Q: What does r2SCAN give for LuPt7 in Fm-3m?
A: The density is 20.02 g/cm^3, the decomposition energy (negative if stable) is 21 meV atom⁻¹, the atomization energy per atom is 6.05 eV atom⁻¹ and the total DOS at the Fermi energy is 1.10 per eV per atom.

Q: What does r2SCAN give for Sr7Pb2Nb2N6 in C2?
A: The density is 5.34 g/cm^3, the decomposition energy (negative if stable) is 52 meV atom⁻¹ and the atomization energy per atom is 4.58 eV atom⁻¹.

Q: What does vdW-DF3-opt2 give for Bi2Ge2S5 in P-3m1?
A: The V/N is 23.2 A^3/atom.

Task: estimate the PBEsol result for LaTi3NbN5 in Pmmn.
Answer: bulk modulus B 245 GPa

Task: estimate the r2SCAN result for Zr3O in Imma.
Answer: bulk modulus B 140 GPa

Task: estimate the HSE06+D3 result for Cd2GeS4 in I-4.
Answer: formation energy per atom -0.60 eV atom⁻¹

Task: estimate the RPBE result for the TaNi12CuZn2(1 1 1) surface in I4/mmm.
Answer: adsorption energy of atomic nitrogen at the GGA-RPBE level -0.39 eV

Task: estimate the r2SCAN+rVV10 result for the KLiTlMgSbSe4(10-17) surface in R3m.
Answer: surface energy σ 0.35 J/m^2

Task: estimate the HSE06 result for Sc2ZrO5 in Cmcm.
Answer: V/N 13.4 A^3/atom

Q: What does r2SCAN+rVV10 give for CuMg3AlTe5 in P21?
A: The V/N is 30.8 A^3/atom.

Experiment gives Cu2ZnSiS4 (α, orthorhombic) a band gap of 3.04 eV.
Q: What does HSE06 give for wurtzite-kesterite Cu2ZnSiS4?
A: The calculated band gap is 3.06 eV.

Q: What does r2SCAN give for CaF2-type PtAl2?
A: The bulk modulus B is 143 GPa.